DFT results

Compound	Space group	Functional	Remark	Formation energy [eV/atom]	expt.
Pb2ZrTiO6	P4/mmm	DFT (LDA)	doubtful: it includes the strain energy of another functional's geometry	-2.7	-
RuCuAl2	P4/mmm, No. 123	DFT (LDA)	doubtful: it includes the strain energy of another functional's geometry	-0.5	-
NaMo3Se3	P63/m, No. 176	DFT-PBE	doubtful: it includes the strain energy of another functional's geometry	-0.6	-
KHg2	Imma, No. 74	r²SCAN+SOC	doubtful: it includes the strain energy of another functional's geometry	-0.3	formation enthalpy -0.289 eV/atom (298 K)